First-principles data

2H-MoTe2, Te-site B by DD-RSH-CAM => highest stable charge q 0.00 e, lowest charge state that is stable -1 e
Y on Mo's site beside a vacancy of S in free-standing monolayer 2H-MoS2 by dielectric-dependent range-separated hybrid r2SCAN => highest accessible stable charge state q 1 e, stable charge state, min. -2 e
tetragonal MgF2, Mg-site Hf by r2SCAN with HSE06 band edges => highest stable charge q 2 e, lowest charge state that is stable -1 e
zinc-blende Ge0.5Si0.5, Ge-site N by DD-RSH-CAM (remark: a charge may not be stable; this method missed its lab check) => highest stable charge q 1 e
alpha-quartz SiO2 (P3221), H on O's site by r2SCAN with HSE06 band edges (remark: this method missed its lab check) => highest stable charge q 1 e, lowest charge state that is stable -1 e
monoclinic ZrO2 (P21/c, No. 14), Zr-site C by r2SCAN with HSE06 band edges (remark: a further charge may be stable) => highest stable charge q 0.00 e, lowest charge state that is stable -2 e
bixbyite In2O3, F interstitial defect by DD-RSH-CAM (remark: a lower state may be missing; the carriers may be the host's own; a charge may not be stable; a further charge may be stable; this method missed its lab check) => highest stable charge q 1 e
diamond cubic Si (Fd-3m, No. 227), B substitutional by DD-RSH-CAM (remark: this method missed its lab check) => highest stable charge q 0.00 e, lowest charge state that is stable -1 e
polar orthorhombic HfO2 (Pca21, No. 29), O-site P, Wyckoff 4a site, coordinated by 3 Hf and 1 O, mean neighbour distance 2.21 Å by DD-RSH-CAM (remark: this method missed its lab check) => highest stable charge q 7 e, lowest charge state that is stable -1 e
hexagonal La2O3 (P-3m1, No. 164), La-site Pd by DD-RSH-CAM (remark: a further charge may be stable) => highest stable charge q 3 e, lowest charge state that is stable -3 e
wurtzite CdS (P63mc), interstitial Ni by HSE06 (remark: a lower state may be missing; a further charge may be stable; this method missed its lab check) => highest stable charge q 2 e, lowest charge state that is stable 0.00 e
zinc-blende SiC, C-site Cu by DD-RSH-CAM (remark: a further charge may be stable; this method missed its lab check) => highest stable charge q 3 e
zinc-blende GaAs (F-43m), interstitial B by DD-RSH-CAM (remark: a lower state may be missing; this method missed its lab check) => highest stable charge q 1 e, lowest charge state that is stable -1 e
triclinic ordered Hf0.5Zr0.5O2 (P-1, No. 2), Mg interstitial defect, atomically ordered alloy by r2SCAN with HSE06 band edges (remark: the carriers may be the host's own; a lower state may be missing; a further charge may be stable) => highest stable charge q 2 e, lowest charge state that is stable 1 e
Si2ON2 (Cmc21), F on O's site by DD-RSH-CAM (remark: the carriers may be the host's own; a further charge may be stable; this method missed its lab check) => highest stable charge q 1 e, lowest charge state that is stable -1 e
tetragonal ordered Ge0.25Si0.75 (P-4m2, No. 115), Ge-site H, atomically ordered alloy by r2SCAN with HSE06 band edges (remark: a further charge may be stable; this method missed its lab check) => highest stable charge q 0.00 e, lowest charge state that is stable -1 e